Simulation summary

According to r²SCAN ΔSCF on r²SCAN+rVV10 geometries, a C atom (in C3H9Si; bonded to 3 H and Si; C-Si 1.86 Å; one of 2 alike) of the adsorbed product of the step SiMe3(NMe2) → SiMe3* + NMe2* on clean (101̄0) surface of GaN (at a coverage of 1.01/nm²) (remark: its lab check passed, but had no case like this; the product may have lower forms) has an EB(C 1s) (adsorbate-free surface E_vac = 0, calibrated to one experimental line) of 288.62 eV. According to GGA-PBEsol, polar orthorhombic (Pca21) ZrO2 with Y on 12.5% of the cation sites and W on 6.25% of the cation sites (stress-free, one quasi-random Zr26Y4W2O64 cell, single domain, axis 1 the long one and 3 along the polarization as counted from fluorite) (remark: not checked against measurements) has a piezoelectric strain coefficient d33 of -3.0 pm/V, a piezoelectric strain coefficient d31 of -4.2 pm/V, a piezoelectric strain coefficient d32 of -3.0 pm/V, a piezoelectric strain coefficient d15 of -4.2 pm/V, a piezoelectric strain coefficient d24 of 9.6 pm/V and a clamped-film piezoelectric coefficient d33,f along c of -5.24 pm/V. According to RPBE ΔSCF on r²SCAN+rVV10 geometries, a surface Ti atom (bonded to H and 5 N; 0.1 Å above the adsorbate-free surface's top heavy atom) beside reacted EtCOOH (split into C3H5O2 (on Ti) and H (on Ti)) on bare TiN(100) (coverage 0.86 per nm²) (remark: its lab check passed, but had no case like this; its calibration, in a metal, may not carry over; other products may be lower) has a binding energy of the Ti 2p3/2 photoemission line (zero at the Fermi level, calibrated using one measured line) of 454.95 eV. At the r²SCAN ΔSCF on HSE06 geometries level, an O atom (bonded to 3 Al at 1.77 to 1.87 Å; 4.3 Å from the defect's centre; 4.6 Å into the amorphous Al2O3 from the interface) at an O vacancy (charge 0; 0.4 Å into the amorphous Al2O3 from the interface) in a stack of bilayer of a-Al₂O₃ on top of a-InGaZnO₄ (remark: atoms' shifts narrowly missed their lab check; one small model of the interface; includes a wider rearrangement of the stack; the band offset between the layers probably has the wrong sign) shows an O 1s binding energy shift relative to the average inside the defect-free amorphous InGaZnO₄ of -0.22 eV. At the r²SCAN with a full core hole level, an O atom (neighbours Zn at 1.97 Å (which has 4 O), Ga at 2.01 Å (6 O), In at 2.11 Å (5 O), In at 2.54 Å (5 O)) in InGaZnO₄ in the amorphous state (defect-free quenched configuration #5, spectral broadening 1 eV, measured ZnO peak used as the energy calibration standard) (remark: such values missed their lab check; a learned potential made the glass) shows an energy position of peak 5 of 5 in the O K-edge X-ray absorption near-edge structure of 546.1 eV. According to RPBE, hydrogen solute at the Σ3[11̄0](111) symmetrical tilt grain boundary in body-centered cubic tungsten (solute coverage of one atom per 0.70 nm²) (remark: the same calculation in r2SCAN missed its lab check) has an E_seg at the most stable segregation site, relative to an interstitial site in bulk W (negative if bound) of -1.11 eV. At the scalar-relativistic MP2 level, an isolated pair of neutral H and C atoms (lowest electronic state found, relative to the separate atoms) (remark: not checked against measurements) shows an energy relative to the separated atoms at R = 0.25 Å of 129.0 eV, an energy relative to the separated atoms at R = 0.3 Å of 89.81 eV, an energy relative to the separated atoms at R = 0.35 Å of 63.28 eV, an energy relative to the separated atoms at R = 0.4 Å of 44.68 eV, an energy relative to the separated atoms at R = 0.45 Å of 31.37 eV and an energy relative to the separated atoms at R = 0.5 Å of 21.74 eV. According to LAK on r²SCAN geometries, an In atom (bonded to 5 O; 2.64 Å from the defect) at an O vacancy holding one H (charge -1; as H on metal; the missing O was bonded to 1 In, 1 Ga and 1 Zn; nearest metals In at 2.2 Å, In at 2.6 Å, Ga at 3.3 Å, Zn at 3.6 Å and Ga at 3.8 Å) in In-Ga-Zn oxide (amorphous, 2:1:1 metal atomic ratio) (remark: such values missed their lab check, which had only other elements; a learned potential made the glass; it may ionize in a larger cell; metals trap two of the electrons, and in HSE06 such forms are almost never as stable as charge +1; includes a lasting rearrangement of the glass) has a ¹¹⁵In quadrupolar coupling constant C_Q of -243 MHz. At the scalar-relativistic PBE0 level, a two-atom system of uncharged Li and N in free space (lowest electronic state found, relative to the separated-atom limit) (remark: not checked against measurements) shows an energy relative to the separated atoms at R = 0.25 Å of 367.9 eV, an energy relative to the separated atoms at R = 0.3 Å of 242.9 eV, an energy relative to the separated atoms at R = 0.35 Å of 165.1 eV, an energy relative to the separated atoms at R = 0.4 Å of 115.2 eV, an energy relative to the separated atoms at R = 0.45 Å of 82.48 eV and an energy relative to the separated atoms at R = 0.5 Å of 60.63 eV. At the RPBE level, ruthenium in the core of the Σ = 19 (116)[11̄0] symmetric tilt CSL boundary in bcc molybdenum (1.63 solute atoms/nm²) (remark: the same calculation in r2SCAN missed its lab check) shows a most negative segregation energy among the sites, from the most stable site in bulk Mo (negative = attractive) of -1.06 eV. At the r²SCAN+rVV10 level, a lone Nb atom on free-standing graphene with a V3 trivacancy (in its adsorbed configuration) shows a Bader charge of Nb of 1.74 e, a Hirshfeld spin moment of Nb of 0.85 Bohr magnetons, a net spin magnetization of 1 Bohr magnetons and a shortest Nb–C interatomic distance of 2.03 angstrom. According to ωB97M-V/SMD//B3LYP-D4, transition state 2 for aqueous-phase rupture of the Zr–O bond by HF plus H₃O⁺ in a ZrF₃-OZr(OH)₃ cluster representing ZrO₂ (3 further explicit waters, etchant at 1 mol/L, its parts already together, a path on which the metal first binds the new group; at this point: 2 H transfers) has a Zr-O Wiberg bond order (bond to the leaving group) of 0.32, a charge of the central Zr in Knizia's intrinsic atomic orbital scheme of 1.92 e and a leaving O atom charge (IAO) of -0.77 e. According to r2SCAN meta-GGA, CoSi2 (space group Fm-3m) (fluorite-type structure, under a constant hydrostatic pressure of 8 GPa, in tension along [111], other stresses relaxed, stress and strain counted from the hydrostatic state) (remark: the structure may change to another form before the highest stress; past the first instability in r2SCAN) has a σ_true (tension, ε = 25%) of 39.4 GPa, a σ_true (tension, ε = 27.5%) of 41.5 GPa, a σ_true (tension, ε = 30%) of 43.0 GPa, a σ_true (tension, ε = 32.5%) of 43.5 GPa and a σ_true (tension, ε = 35%) of 42.5 GPa. At the HSE06 on r²SCAN geometries level, an H on metal at an O vacancy holding two H (charge 0) in Ga-Zn-O in the amorphous phase (Ga:Zn at. ratio 5:1) (remark: such values missed their lab check, which had only other elements; a learned potential made the glass) shows a mean abs(C_Q) for ²H over 4 sites of 0.082 MHz, a ²H C_Q magnitude (min. of 4 sites) of 0.071 MHz, a magnitude of the ²H NQCC C_Q, highest of 4 sites of 0.093 MHz and a 1σ width of the distribution of ²H quadrupolar coupling (C_Q) magnitudes over 4 sites of 0.011 MHz. According to RPBE + transition-state theory with a kT/h prefactor, the •Si≡N3 defect near the interface of Si₃N₄ on polar-face GaN (5.1 Å into the amorphous Si3N4 from interface 2, the N face, (000-1), of GaN against Si3N4, total charge 0, reaction: Si• + HF → Si-F + H) (remark: one path at one site in one model; a higher saddle may be missing; more than one step, with one saddle converged; not checked against measurements) has a log10 of the ZPE-corrected reverse rate constant in s⁻¹ at 125 °C of 8.6 and a log10 of the ZPE-corrected reverse rate constant in s⁻¹ at 400 °C of 10.6. At the r²SCAN+rVV10 level, polar orthorhombic (Pca21) HfO₂ with Ga on 12.5% of the cation sites and Nb on 12.5% of the cation sites (fully relaxed, one Hf₂₄Ga₄Nb₄O₆₄ special quasirandom structure (SQS), single-domain, x_1 along the long axis and x_3 along P, with P referenced to fluorite) (remark: not checked against measurements) shows a stiffness tensor element c44 of 80 GPa, a stiffness tensor element c55 of 66 GPa and a stiffness tensor element c66 of 105 GPa. According to ωB97M-V//ωB97X-D3(BJ), gas-phase dissociative attachment (e + GeH₂(SiH₃) → SiH₃⁻ + GeH₂) (remark: not checked against measurements) has an Eth (thermochemical, 0 K) of 0.57 eV. At the a collision-limit estimate on ωB97M(2)//PBE0-D3(BJ) level, the gas-phase reaction NbEtF4 → NbF4 + Et (remark: not checked against measurements) shows a log10 of an upper bound on the high-pressure rate constant in s⁻¹ at 200 °C of -4.8, a log10 of an upper bound on the high-pressure rate constant in s⁻¹ at 300 °C of -0.6 and a log10 of an upper bound on the high-pressure rate constant in s⁻¹ at 400 °C of 2.4. According to ωB97M-V/SMD//B3LYP-D4, the first intermediate in the aqueous cleavage of the Si-O bond of Si(OSiH3)F2-OSiH3 (a cluster model of SiO2) by HF2⁻ (3 further explicit waters, etchant at 1 mol/L, associative path; at this point: adduct) has a Si-O Wiberg bond order (bond to the leaving group) of 0.67, a charge of the central Si in Knizia's intrinsic atomic orbital scheme of 1.99 e and a leaving O atom charge (IAO) of -1.01 e. According to RPBE on r²SCAN geometries, an additional lanthanum atom in the amorphous W₂N matrix (largest interstitial voids as initial sites, relaxed, arithmetic mean over sites) (remark: the same calculation in r2SCAN missed its lab check; a learned potential made the glass; other atoms move most in some hops; single hops understate the barrier to diffusion) has a lowest single-hop migration barrier of 3.15 eV and a solution energy at the saddle point of the lowest-barrier hop, relative to bulk La of 2.05 eV. According to harmonic transition-state theory on RPBE//rev-vdW-DF2, scission of CH₃NCH* into CH₃NC* and H* on γ-TiAl(110) terminated by Al has a lg(k_fwd/s⁻¹) at 200 °C of 11.7, a lg(k_fwd/s⁻¹) at 300 °C of 12.0, a lg(k_fwd/s⁻¹) at 400 °C of 12.2 and a log10 of the site-normalized backward rate constant in s⁻¹ at unit coverages, 300 °C of 7.6. At the B2GP-PLYP-D3(BJ)//ωB97X-D3(BJ) level, the dissociative (e,2e) ionization of gas-phase Ta(SiH₃)F₄ to SiH₃⁺ and neutral TaF₄ (remark: not checked against measurements) shows an Eth (thermochemical, 0 K) of 10.40 eV. At the HSE06 on r²SCAN geometries level, a Ga atom (bonded to 5 O; 2.99 Å from the defect) at interstitial H (charge +1; as a hydroxyl; nearest metals Ga at 2.4 Å, Ga at 2.5 Å, Ga at 3.0 Å, Ga at 3.3 Å and Ga at 3.4 Å) in Ga₂O₃ in the amorphous state (remark: such values missed their lab check; a learned potential made the glass) shows a gallium-71 quadrupolar coupling C_Q of 13.0 MHz. At the r2SCAN meta-GGA level, a Mg-for-Al substitution neighboring an Al-site vacancy in θ-Al₂O₃ (in the lowest-energy configuration along its migration path) (remark: a rival form or path lies close; the pair may not be bound; not checked against measurements) shows a lowest principal value of the defect elastic dipole, q = -4, Fermi energy at the valence-band maximum (expansion positive) of -7.1 eV, an elastic dipole P_mid (intermediate eigenvalue, positive for outward expansion of the crystal), charge -4, EF = VBM of 8.1 eV and a highest elastic dipole principal value for the defect with charge -4, Fermi level at the top of the valence band (expansion positive) of 18.4 eV.